Task: estimate the DFT (LDA) result for Hf4ZrFe5 intermetallic (space group P4/mmm, #123).
Answer: formation energy -0.39 eV per atom

Q: What does DFT-r2SCAN give for YAu3O6 (yttrium gold oxide) (space group C2/m, #12)?
A: The bulk modulus is 109 GPa.

Task: estimate the DFT-PBEsol result for VSnO2 (vanadium tin oxide) (space group R-3m, #166).
Answer: magnetic moment 0.46 μB per atom

Q: What does BLYP give for MnCoPd2Ni2 intermetallic (space group P2/m, #10)?
A: The calculated band gap is 0.00 eV.

Task: estimate the DFT-PBEsol result for Ta2Nb4As3N3 (space group Cm, #8).
Answer: density of states within about 0.4 eV of the Fermi level 0.282 states/eV per atom

Q: What does HSE06+D3 give for Ga4TeSe3 (space group Pm, #6)?
A: The calculated band gap is 1.62 eV.

Task: estimate the DFT-HSE06 result for ZrMn4In intermetallic (space group F-43m, #216) (tetrahedral spin order).
Answer: density of states within about 0.2 eV of the Fermi level 0.504 states/eV per atom and largest spin moment on one atom 3.122 μB

Q: What does DFT-r2SCAN give for Li2CdSiSe3Te (space group Cm, #8)?
A: The volume is 25.4 Å³ per atom.

Q: What does MACE-MPA-0 (machine-learned potential) give for Ti2FeIr2CuGa2 (space group P-4m2)?
A: The volume is 13.7 Å³ per atom.

Task: estimate the OFR2 result for HfTa4N4 (hafnium tantalum nitride) (space group I4/m, #87) (keeping the HfZr4N4 lattice).
Answer: density of states within about 0.2 eV of the Fermi level 0.527 states/eV per atom

Q: What does DFT-PBEsol give for NbAg3 intermetallic (space group P4/nmm, #129) (-1.5% axial strain along [001] at fixed cross-section)?
A: The calculated band gap is 0.00 eV.

Q: What does DFT-HSE06 give for Pd2Pt6Ga intermetallic (space group Imm2, #44)?
A: The formation energy is -0.30 eV per atom.